Computed values

crystal, symmetry, system, functional, elastic constant C33 [GPa], elastic constant C44 [GPa], Poisson's ratio (Hill average)
Cl1 P1 Te1, #156, in the TeAsCl lattice, HSE06+D3, 11.62, 6.89, 0.150